Computed values

We ran r²SCAN+U on TiSb3(PO4)6 (space group R3) and found that its mean Bader basin volume (Ti) is 6.8 Å³, its mean Bader basin volume (Sb) is 9.4 Å³, its mean Bader basin volume (P) is 2.8 Å³ and its mean Bader basin volume (O) is 16.0 Å³.
We ran r2SCAN meta-GGA on Ag1 Hg1 Rb2 (space group P21/m, No. 11) and found that its mean Bader basin volume (Rb) is 35.9 Å³, its mean Bader basin volume (Ag) is 47.0 Å³ and its mean Bader basin volume (Hg) is 48.3 Å³.
We ran r²SCAN+rVV10 on C5H4CuN2O4 (space group P21/c, No. 14) and found that its mean Bader basin volume (Cu) is 9.7 Å³, its mean Bader basin volume (C) is 7.9 Å³, its mean Bader basin volume (O) is 14.8 Å³, its mean Bader basin volume (N) is 14.4 Å³ and its mean Bader basin volume (H) is 4.7 Å³.
We ran r²SCAN+U+rVV10 on Br1 Cl4 Co1 Ga1 (space group P-1, No. 2) and found that its mean Bader basin volume (Co) is 13.0 Å³, its mean Bader basin volume (Ga) is 11.1 Å³, its mean Bader basin volume (Br) is 33.9 Å³ and its mean Bader basin volume (Cl) is 31.5 Å³.
When Sr7CaRh2O12 (space group R32) is calculated with r2SCAN meta-GGA, the mean Bader basin volume (Sr) is 16.4 Å³, the mean Bader basin volume (Ca) is 12.0 Å³, the mean Bader basin volume (Rh) is 10.7 Å³ and the mean Bader basin volume (O) is 14.1 Å³.
We ran r²SCAN+rVV10 on CdS2O3·2H2O (space group P21/c, No. 14) and found that its mean Bader basin volume (Cd) is 16.0 Å³, its mean Bader basin volume (H) is 1.8 Å³, its mean Bader basin volume (S) is 16.4 Å³ and its mean Bader basin volume (O) is 16.0 Å³.
We ran r2SCAN meta-GGA on Co1 Mn1 Ta4 (space group I422, No. 97) and found that its mean Bader basin volume (Ta) is 16.4 Å³, its mean Bader basin volume (Mn) is 14.1 Å³ and its mean Bader basin volume (Co) is 15.0 Å³.
We ran r²SCAN+rVV10 on Cs1 Sn1 Te3 Y1 (space group P21/m, No. 11) and found that its mean Bader basin volume (Cs) is 39.7 Å³, its mean Bader basin volume (Y) is 16.4 Å³, its mean Bader basin volume (Sn) is 27.5 Å³ and its mean Bader basin volume (Te) is 49.3 Å³.
When As1 Li2 Na1 Se4 (space group I-42m, No. 121) is calculated with r²SCAN+rVV10, the mean Bader basin volume (Na) is 10.7 Å³, the mean Bader basin volume (Li) is 3.9 Å³, the mean Bader basin volume (As) is 17.1 Å³ and the mean Bader basin volume (Se) is 38.6 Å³.
When U4Os7Ge6 (space group Im-3m) is calculated with r2SCAN meta-GGA, the mean Bader basin volume (U) is 17.9 Å³, the mean Bader basin volume (Os) is 18.4 Å³ and the mean Bader basin volume (Ge) is 15.1 Å³.
When C16H17N3O2 (space group P-1, No. 2) is calculated with r²SCAN+rVV10, the mean Bader basin volume (C) is 9.6 Å³, the mean Bader basin volume (H) is 5.7 Å³, the mean Bader basin volume (O) is 17.4 Å³ and the mean Bader basin volume (N) is 15.5 Å³.
We ran r²SCAN+rVV10 on Br6 Rb1 Y1 Zn1 (space group P312, No. 149) and found that its mean Bader basin volume (Rb) is 29.5 Å³, its mean Bader basin volume (Y) is 14.7 Å³, its mean Bader basin volume (Zn) is 11.6 Å³ and its mean Bader basin volume (Br) is 40.4 Å³.